First-principles data

[r2SCAN] Co₅F₁₄ [C2, No. 5]: volume = 14 Å³ per atom